Calculated properties

HSE06 on r2SCAN geometries predicts that an In atom (neighbours O at 2.09, 2.11, 2.16 and 2.25 Å; H at 1.77 Å; nearest metal In at 3.21 Å; 1.77 Å from the defect) at interstitial H (charge -1; as H on metal; nearest metals In at 1.8 Å, Zn at 2.0 Å, In at 2.6 Å, Ga at 3.0 Å and Ga at 3.2 Å) in amorphous In-Ga-Zn-O (In:Ga:Zn = 4:1:1) (remark: such values missed their lab check, which had only other elements; a learned potential made the glass; usually not the lowest form at this charge) has a ¹¹⁵In NMR quadrupolar coupling parameter C_Q of -372 MHz and an asymmetry parameter η of the electric field gradient tensor of 0.81.
ωB97X-D3(BJ) gives the gas-phase reaction of copper N,N'-dimethylacetamidinate, Cu(Me-amd), with atomic hydrogen to form Cu(CH$_{3}$NC(CH$_{3}$)NCH$_{2}$) and H$_{2}$ (Me-amd: N,N'-dimethylacetamidinate) an activation entropy at 298 K and 1 bar relative to the separated reactants on the doublet surface of -116.0 J/(mol K) and a zero-point energy of the doublet transition state relative to the separated reactants of 2.1 kJ mol⁻¹.
r2SCAN on HSE06 geometries predicts that a substitutional Co impurity at the Ti site in anatase (titanium dioxide) (charge +2, spin 3/2, about C1 symmetry, nucleus: Co with 6 O at 1.76 to 1.93 Å, part of the defect and with the most spin) (remark: not checked against measurements; a lower, rearranged state exists) has a ⁵⁹Co nuclear quadrupole coupling constant of -69.0 MHz.
DFT-LDA gives Mn at the Σ = 19 (331)[1$\bar{1}$0] symmetric tilt boundary in face-centered cubic Cu (taking the place of copper atoms, 0.9 solute atoms per square nanometre) a magnetic moment of the Mn solute of 3.52 μ_B.
RPBE//r2SCAN+rVV10 predicts that the reaction Hf(CO)2* + 4 F* → HfF4(CO)2(g) at the added Hf atom (originally bonded to 6 F) on HfF4(100) with one added HfF4 unit (1.52 nm² cell) (remark: not checked against measurements) has an energy cost of releasing the etch product from the surface into the gas phase of -0.56 eV.
HSE06 ΔSCF on r2SCAN+rVV10 geometries gives a surface Ga atom (bonded to 5 O, and to O of the adsorbate; 1.7 Å below the adsorbate-free surface's top heavy atom) beside the adsorbed product of the step O-H* + AlMe2(OiPr) → O-AlMe(OiPr)* + CH4 on hydroxylated β-Ga$_{2}$O$_{3}$(010) surface with 5.8 terminal and 5.8 bridging OH groups per nm² (adsorbate coverage of 0.73 per nm²) (remark: its lab check passed, but had no case like this; the product may have lower forms) a Ga 2p3/2 core-level shift with respect to the substrate line of 0.04 eV.
r2SCAN meta-GGA predicts that an O atom (bonded to 3 In; to 4 In without the defect; 3.65 Å from the defect) at an O vacancy (charge 0; the missing O was bonded to 4 In; nearest metals In at 2.0 Å, In at 2.1 Å, In at 2.3 Å, In at 2.8 Å and In at 3.4 Å) in amorphous-phase In$_{2}$O$_{3}$ (remark: such values missed their lab check; a learned potential made the glass; the structure isn't a minimum in HSE06; it may ionize in a larger cell) has a C_Q (e²qQ/h) of ¹⁷O of 5.33 MHz and an asymmetry parameter η of the electric field gradient tensor of 0.14.
r2SCAN ΔSCF predicts that a Ca–F defect pair (Ca$_\text{Ga}$–F$_\text{N}$) in gallium nitride (GaN) (charge -1, atom: F with 2 Ga at 1.88 to 2.11 Å and 1 Ca at 2.14 Å, part of the defect) (remark: such values missed their lab check, which had only other elements) has a F 1s core-level shift with respect to F_N in the +2 charge state of -2.38 eV, an initial-state component of the F 1s XPS chemical shift, referenced to fluorine substituting for nitrogen in the +2 charge state of -2.76 eV and a final-state relaxation contribution to the F 1s BE shift (reference: F on the N sublattice at charge +2) of 0.38 eV.
r2SCAN+rVV10 gives the reaction Si-O-H* + SiCl4 → Si-O-SiCl3* + HCl (next cycle's ligand exchange; following O-H* + SiCl4 → O-SiCl3* + HCl and then O-SiCl3* + H2O → O-SiCl2(OH)* + HCl and then O-SiCl2(OH)* + H2O → O-SiCl(OH)2* + HCl and then O-SiCl(OH)2* + H2O → O-Si(OH)3* + HCl; the grafted Si is bonded to one O of the surface) on α-cristobalite SiO2(101) with 4.9 single silanols per nm² (1.63 nm² cell) (remark: charges from the smooth valence density) a q$_{Bader}$(reacting Si) at the TS of 2.93 e and a q$_{Bader}$(reacting Cl) at the TS of -0.70 e.
RPBE ΔSCF on r2SCAN+rVV10 geometries gives a surface Rh atom (bonded to 9 Rh, and to W of the adsorbate; 0.1 Å above the adsorbate-free surface's top heavy atom) beside reacted WOCl4 (split into Cl2OW (on Rh) and 2 × Cl (on Rh)) on clean Rh(111) (adsorbate coverage of 1.01 per nm²) (remark: its lab check passed, but had no case like this; other products may be lower) a Rh 3d5/2 core-level binding energy relative to E$_{F}$ (calibrated against one experimental peak) of 307.42 eV and a Rh 3d5/2 core-level shift with respect to the substrate line of 0.20 eV.
r2SCAN meta-GGA predicts that a Zn atom (bonded to 4 O; 2.64 Å from the defect) at interstitial H (charge -1; as a hydroxyl; nearest metals Zn at 2.3 Å, Zn at 2.5 Å, Zn at 2.6 Å, Zn at 2.6 Å and Ga at 2.8 Å) in non-crystalline Ga-Zn oxide of metal composition Ga:Zn = 1:1 (remark: not checked against measurements; a learned potential made the glass; metals trap two of the electrons; without the cell's charged background, about 0.2 eV higher per unit of positive charge; with the core hole its sign may differ) has a ΔE$_{B}$(Zn 1s, initial state) with respect to the pristine-film Zn average of 0.30 eV and a Zn 1s binding energy shift without final-state effects, relative to the same atom in the absence of the defect of 0.11 eV.
r2SCAN ΔSCF predicts that an In atom (with a share of the trapped electrons; neighbours O at 2.12, 2.15, 2.21 and 2.23 Å; nearest metal In at 2.74 Å; 3.24 Å from the defect) at interstitial H (charge -1; as a hydroxyl; nearest metals Ga at 2.3 Å, Zn at 2.5 Å, Zn at 3.0 Å, In at 3.2 Å and Zn at 3.4 Å) in amorphous In-Ga-Zn-O (In:Ga:Zn = 1:3:2) (remark: not checked against measurements; a learned potential made the glass; metals trap two of the electrons, and in HSE06 such forms are almost never as stable as charge +1; without the cell's charged background, about 0.2 eV higher per unit of positive charge) has an In 3d XPS binding energy shift vs. the mean over In atoms in the defect-free film of -0.62 eV.
LC-ωPBE-D3(BJ)/SMD//B3LYP-D4 with no outer waters gives the aqueous conversion of [Co(CH2N5)(OH)(H2O)4]⁺ (octahedral, singlet, ligand bound by 1 ring N) to [Co(CH2N5)(OH)(H2O)3]⁺ (trigonal bipyramidal, quintet, ligand bound by 1 ring N) (balanced by liquid water; ligand, in any protonation state: 5-aminotetrazolate) (remark: not checked against measurements; a structure keeps a stray imaginary mode) a standard free energy change ΔG° at 25 °C of -1.8 kJ mol⁻¹.
r2SCAN meta-GGA predicts that an O atom (bonded to 2 In and 1 Ga at 1.84 to 2.29 Å) in non-crystalline In-Ga oxide of metal composition In:Ga = 1:2 (undefected host, quenched structure no. 8) (remark: such values missed their lab check; a learned potential made the glass) has a C_Q (e²qQ/h) of ¹⁷O of 5.37 MHz and an asymmetry parameter η of the electric field gradient tensor of 0.55.
HSE06 hybrid DFT gives arsenic vacancy near the Al$_{2}$O$_{3}$/In$_{0.5}$Ga$_{0.5}$As(110) interface (site 3.1 Å inside In$_{0.5}$Ga$_{0.5}$As from interface 1, where the upper (110) face of In$_{0.5}$Ga$_{0.5}$As meets Al$_{2}$O$_{3}$, with 2 Ga and 2 In nearest neighbours) (remark: one site in one model; includes a wider rearrangement of the stack; not converged with the cell's size; this method missed its lab check) an effective electron correlation energy, U_eff, of the defect in charge state +1 of 0.76 eV, an effective electron correlation energy, U_eff, of the defect in charge state 0 of 0.09 eV, an effective electron correlation energy, U_eff, of the defect in charge state -1 of 0.59 eV and an effective electron correlation energy, U_eff, of the defect in charge state -2 of -0.10 eV.
LAK + Landauer transport predicts that Sn substituting for Si at the (113) twin boundary in C54 TiSi2 (2.79 solute atoms per nm², with a the shortest axis and c the longest) (remark: the same calculation in r2SCAN missed its lab check on pure metals' clean boundaries; may not be converged) has an increase in resistance-area product over the clean boundary of 0.22 fΩ m², a resistance–area product (RA) of 1.88 fΩ m², a ⟨R⟩, average electron reflection probability of 53.2 % and a G/A (Landauer) of 0.2829 ×10¹⁵ S/m².